Computed values

Pb2SeSO6 (Pm) was studied in DFT-PBEsol, where its shortest center-to-vertex distance in the Pb coordination polyhedron equals 2.525 Å and its longest center-to-vertex distance in the Pb coordination polyhedron equals 3.002 Å. Within DFT-PBEsol, PbGe$_{5}$ (P2$_{1}$) is found to have a shortest center-to-vertex distance in the Pb coordination polyhedron of 2.786 Å and a longest center-to-vertex distance in the Pb coordination polyhedron of 2.865 Å. Sn$_{6}$PbSi$_{3}$ (Cm) was studied in DFT-r2SCAN, where its shortest center-to-vertex distance in the Pb coordination polyhedron equals 2.700 Å and its longest center-to-vertex distance in the Pb coordination polyhedron equals 2.903 Å. Pb$_{3}$Ti$_{2}$SnO$_{9}$ (Cm) was studied in DFT-r2SCAN, where its shortest center-to-vertex distance in the Pb coordination polyhedron equals 2.454 Å and its longest center-to-vertex distance in the Pb coordination polyhedron equals 2.859 Å.